otherwise H-saturated Si(110), reaction SiH2Cl2(g) → SiH2Cl* + Cl* (dissociative adsorption) at two top atoms that surface each other across a trough (bare Si and bare Si), surface supercell of 1.25 nm² | r2SCAN+rVV10 | d(Si–Si) at the TS (bond formed) 3.39 Å | TS distance between the Cl and Si atoms that become bonded 2.53 Å | TS bond length of the Si–Cl bond that is cleaved 2.15 Å | lower bound on the TS imaginary frequency 84 cm^-1
amorphous In-Ga-Zn oxide (In:Ga:Zn = 2:1:1), Zn atom (bonded to 4 O; 3.68 Å from the defect) at an O vacancy holding two H (charge +2; as one H on metal and a hydroxyl; the missing O was bonded to 4 In; nearest metals In at 2.0 Å, In at 2.3 Å, In at 2.4 Å, In at 2.7 Å and In at 3.6 Å) | HSE06 on r2SCAN geometries (remark: such values missed their lab check; a learned potential made the glass) | ⁶⁷Zn quadrupole coupling constant (C_Q) -15.5 MHz
monoclinic HfO2 (space group P21/c), N on O's site next to interstitial H, on the O site with 3 Hf neighbours at a mean 2.08 Å, net spin 1 μB at charge +3 and 0 μB at charge +2, in a metastable form at charge +3 | DD-r2SCAN + one-dimensional multiphonon theory with HSE06 coupling (remark: it has rearranged away from the named sites; one charge is never the lowest (negative U); the pair isn't bound at some charges; the carrier changes its orbital on the way; the host also self-traps holes; from an extrapolated curve; the repulsion is overstated; such values missed their lab check badly, and real capture can be far faster) | direct multiphonon-emission cross section for valence-band hole capture at 300 K, q = +2 7.9e-20 cm²
clean (-111)-oriented monoclinic ZrO2 surface, surface Zr atom (bonded to 6 O, and to Cl of the adsorbate; 1.3 Å below the adsorbate-free surface's top heavy atom; one of 4 alike) beside reacted SiHCl3 (split into Cl2HSi (on O and Zr) and Cl (on Zr)), adsorbed at a surface density of 0.75 × 10¹⁴ per cm² | r2SCAN on r2SCAN+rVV10 geometries (remark: other products may be lower) | atoms-in-molecules (AIM) charge on Zr in the ground state 2.63 e | Bader charge on Zr in the core-hole state, including the charge of the hole 2.66 e | initial-state ΔBE(Zr 3d5/2) range across like atoms (max − min) 0.36 eV
aqueous-phase reaction of HF2⁻ with SiH2(OH)-SiH2SiH3 (Si cluster model) that breaks the Si-Si bond, 3 additional explicit water molecules, 1 M etchant, associative mechanism | PBE0-D3(BJ)/SMD//B3LYP-D4 (remark: this method missed its lab check) | Gibbs free energy of activation ΔG‡ at 25 °C for the greatest climb from the reactants or any previously reached minimum 57.9 kJ mol⁻¹ | log10 of the per-bond transition state theory rate in s⁻¹ at 25 °C in 1 M etchant 2.7
anatase TiO2 co-doped with 1 Nd substituting for Ti and 1 interstitial H per 8 formula units, most stable arrangement identified, P1 cell fully relaxed at 0 GPa, ideal anatase axis convention with a ≤ b | PBEsol on r2SCAN+rVV10 geometries (remark: not checked against measurements) | average a-axis dynamical effective charge of titanium 6.17 e | mean Born charge of titanium in the b direction 5.83 e | mean Z*_cc(Ti) 5.39 e | average a-axis dynamical effective charge of neodymium 4.26 e | mean Born charge of neodymium in the b direction 3.76 e | mean Z*_cc(Nd) 4.42 e
AlN (space group P63mc), recoiling N atom, wurtzite structure, bonded to 4 Al, 192-atom cell at 0 K, kicked about 3° off the line of one of its bonds, away from that neighbour, 68° from pointing at a bonded neighbour, 106° from the c axis, on a line that passes 1.4 Å from the N atom 4.1 Å ahead, one trajectory after a recoil of 22.6 eV | HSE06 on r2SCAN geometries (remark: not checked against measurements) | trajectory's peak potential energy above that of the defect-free crystal 17.56 eV
amorphous mixed oxide of indium, gallium and zinc in the atomic proportions 1:4:1, Ga atom (bonded to 4 O; 3.35 Å from the defect) at an O vacancy holding two H (charge +2; as one H on metal and a hydroxyl; the missing O was bonded to 1 In and 2 Ga; nearest metals Ga at 1.6 Å, Ga at 2.0 Å, In at 2.6 Å, Ga at 3.2 Å and Ga at 3.3 Å) | r²SCAN (remark: such values missed their lab check; a learned potential made the glass) | ⁷¹Ga C_Q -7.4 MHz | η_Q 0.61
HCOOH* dissociation to CHOH* + O* on CO/Rh(111) with 9.9 CO species/nm², A = 1.01 nm² | harmonic transition-state theory on rev-vdW-DF2 (remark: this method missed its lab check on clean surfaces' barriers; the barrier may be too high, as the path starts above the reactants' lowest state) | log10 of the rate constant of the forward reaction in s⁻¹ at 200 °C -8.8 | log10 of the rate constant of the forward reaction in s⁻¹ at 300 °C -5.2 | log10 of the rate constant of the forward reaction in s⁻¹ at 400 °C -2.7 | log10(k_rev/s⁻¹) at 300 °C, per site at unit coverages 4.9 | log10 of the reactive sticking coefficient at 300 °C, neglecting site blocking by the layer -14.9
clean Si0.75Ge0.25(001)-2×1, strained to the lattice of Si (−1.0%), reaction SiH3CH3(g) → SiH2CH3* + H* (dissociative adsorption) at the two atoms of one dimer (bare Si and bare Si), 2.36 nm² cell | r2SCAN+rVV10 (remark: one random arrangement of the alloy) | d(Si–Si) at the TS (bond formed) 2.78 Å | TS distance between the H and Si atoms that become bonded 1.59 Å | TS bond length of the Si–H bond that is cleaved 1.75 Å | lower bound on the TS imaginary frequency 149 cm^-1
amorphous mixed oxide of indium, gallium and zinc in the atomic proportions 1:1:2, Zn atom (bonded to 4 O at 1.90 to 2.24 Å), no defects, quench #1 | LAK on r2SCAN geometries (remark: such values missed their lab check; a learned potential made the glass) | ⁶⁷Zn quadrupole coupling constant (C_Q) 32.5 MHz
I + Ta system (two neutral atoms in free space), lowest electronic state found, head-on collision, vs. center-of-mass energy | scalar-relativistic r2SCAN (remark: not checked against measurements; lacks spin-orbit coupling, which matters here) | classical turning point at 1 eV 2.036 Å | classical turning point at 3 eV 1.957 Å | classical turning point at 10 eV 1.788 Å | classical turning point at 30 eV 1.564 Å | classical turning point at 100 eV 1.270 Å | classical turning point at 300 eV 1.002 Å